Calculated properties

[r2SCAN+rVV10 with HSE06 band edges] Im-3m Nb(110) on P213 RuSi(110) (remark: this method failed a lab check: a barrier's change between two metals on one substrate): Schottky barrier height for electrons = 0.42 eV, Schottky barrier height for holes = 0.28 eV
[r2SCAN] ScPd3/c-BN(001) stack: interfacial energy = 3.64 J/m²
[HSE06 + spin-orbit coupling] junction between SiGe (Ge content 25%) and SiGe (Ge content 37.5%), (001) orientation, at the in-plane lattice constant of Si: ΔE_c (Si0.625Ge0.375 relative to Si0.75Ge0.25) = 0.048 eV, ΔE_v (Si0.75Ge0.25 relative to Si0.625Ge0.375) = -0.127 eV, theoretical energy gap of Si0.75Ge0.25 = 0.935 eV, theoretical energy gap of Si0.625Ge0.375 = 0.856 eV
[r2SCAN+rVV10] Cmce Ga(001)/P-1 HfZrO4(001) [baddeleyite (001)] junction: minimum distance across the interface d_min = 1.95 Å, interfacial dipole energy = 0.25 eV
[HSE06] I-42d AgInS2(103)/I-42d AgAlS2(103) heterojunction (remark: not checked against measurements): ΔE_v (AgInS2 relative to AgAlS2) = 0.33 eV, ΔE_c (AgInS2 relative to AgAlS2) = -1.40 eV
[r2SCAN+rVV10] W(110)/Pb-terminated PbTiO3(100): separation between the metal and substrate slabs = 2.19 Å
[r2SCAN] substitutional Sb on the N site at the Al0.25Ga0.75N/GaN(0001) interface, incorporated dose: 2.85x10^14 at/cm2: ΔE_seg (GaN bulk → interface) = -0.03 eV, ΔE_seg (Al0.25Ga0.75N bulk → interface) = -0.48 eV, partition energy E_part (in Al0.25Ga0.75N − in GaN) = 0.46 eV, shift of the VBO and CBO (Al0.25Ga0.75N − GaN) = -0.14 eV
[r2SCAN+rVV10] P6_3/mmc C(0001)/Pm-3m FeRh(111) junction: W_sep = 0.58 J/m², minimum distance across the interface d_min = 2.56 Å, contact potential difference Φ(C) − Φ(FeRh) = 0.17 eV
[r2SCAN+rVV10] Ag(111)/Al2SiO5(101) (remark: this method failed a lab check: a work of adhesion's change between two substrates): W_sep = 0.57 J/m², interfacial work of adhesion (bounded above by 2γ of the metal) = 0.57 J/m², equilibrium wetting angle θ_eq = 123 degrees
[r2SCAN+rVV10] Cmcm Hf3AlN(001) on I4mm Pb2ZrTiO6(100) [perovskite (110)] (remark: this method failed a lab check: work of separation): W_sep = 3.01 J/m²
[r2SCAN+rVV10] I-42d CdGeAs2(110) on F-43m InP(110): W_sep = 1.48 J/m², closest atomic contact across the interface = 2.37 Å, dipole at the interface = -0.01 eV
[r2SCAN+rVV10] Pm-3m Cu3Au(110) on Ia-3 Gd2O3(110) (remark: this method failed a lab check: work of separation): W_sep = 1.75 J/m²
[r2SCAN with HSE06 band edges] amorphous Al2O3 covered by crystalline Nb3Mo, with 2 interfacial O atoms per nm² (remark: a learned potential made the glass; doubtful): Schottky barrier height for holes = 4.444 eV
[dielectric-dependent PBE0] amorphous TiO1.71N0.19/SiGe3 stack (remark: a learned potential made the glass; this method failed its lab check): theoretical insulator bandgap E_g = 3.911 eV
[r2SCAN+rVV10] Zn(0001) on Ta2O5(111) (B-type pentoxide structure) (remark: this method failed a lab check: a work of adhesion's change between two substrates): W_sep = 0.48 J/m², interfacial work of adhesion (bounded above by 2γ of the metal) = 0.48 J/m², equilibrium wetting angle θ_eq = 100 degrees
[r2SCAN+rVV10 with HSE06 band edges] bilayer with MoS2 on top of GaS (remark: this method failed a lab check: barrier for holes): ΔE_v (GaS relative to MoS2) = -0.578 eV
[r2SCAN+rVV10] Cu(111)/CaCO3(10−14): separation between the metal and substrate slabs = 2.19 Å
[r2SCAN+rVV10] Fm-3m Li2O(111)/P-3m1 ZrS2(0001) junction: W_sep = 0.37 J/m², minimum distance across the interface d_min = 2.60 Å, interfacial dipole energy = -1.42 eV
[r2SCAN] amorphous ZrO2 covered by crystalline Y, with 4.5 interfacial O atoms per nm² (remark: a learned potential made the glass): Φ_m,vac (separated metal slab) = 3.135 eV, unrelaxed work of adhesion = 4.835 J/m²
[r2SCAN+rVV10] Fm-3m MgS(100) on R-3m Sr3P2O8(01-12): W_sep = 0.83 J/m², minimum distance across the interface d_min = 2.07 Å, interfacial dipole energy = 1.69 eV
[a dielectric-dependent hybrid + spin-orbit coupling] junction between BiScO3 and LaAl0.25Sc0.75O3, (001) orientation, at the in-plane lattice constant of K0.5Na0.5TaO3 (remark: this method failed a lab check: barrier for electrons): ΔE_c (LaAl0.25Sc0.75O3 relative to BiScO3) = 1.772 eV
[r2SCAN+rVV10] Cmmm Ta5B6(010)/F-43m GaSb(110) junction: minimum distance across the interface d_min = 2.04 Å
[r2SCAN+rVV10] I4/mmm ZrH2(101) on Ia-3 Lu2O3(110): minimum distance across the interface d_min = 2.12 Å, interfacial dipole energy = 1.70 eV
[r2SCAN+rVV10 with dielectric-dependent hybrid r2SCAN band edges] P-4m2 AlGaAs2(100) [zincblende (110)]/F-43m BeTe(110) heterojunction (remark: not checked against measurements): ΔE_v (AlGaAs2 relative to BeTe) = 0.14 eV, ΔE_c (AlGaAs2 relative to BeTe) = -0.72 eV